Computed values

## Ga2TeS [P2/m]
HSE06+D3 results
unit cell dimension a: 6.595 Å
lattice constant b: 3.861 Å
c: 8.455 Å
D_calc: 4.665 g cm⁻³
mean nearest-neighbour (NN) spacing: 2.421 Å
interaxial angle β in the conventional cell: 98.44 deg

## BaNbP2O8 [P-3m1], substitutional Si impurity at the P site, Si doping level: 25%
r2SCAN meta-GGA results
unit cell dimension a: 5.254 Å
c: 7.456 Å
average distance from the dopant site to its 4 nearest neighbors: 1.615 Å
relative change in volume per atom: 0.573 %

## La2Cu3Si [P63/mmc]
r2SCAN meta-GGA results
unit cell dimension a: 5.569 Å
c: 8.233 Å
D_calc: 7.456 g cm⁻³
mean nearest-neighbour (NN) spacing: 2.704 Å
shortest interatomic contact: 2.551 Å

## copper trifluoride [Im-3], substitutional Pt impurity at the Cu site, site fraction 1/8
r2SCAN meta-GGA results
unit cell dimension a: 7.338 Å
average distance from the dopant site to its 6 nearest neighbors: 1.915 Å
relative change in volume per atom: 1.899 %